Simulation summary

compound, space group, case, functional, calculated bandgap of the N-filled structure [eV]
rhombohedral GaCo8Hf3, "R3m, rhombohedral", -, r²SCAN, 0.00
trigonal AlFe4Ge, "P3m1, trigonal", element: N, r²SCAN, 0.00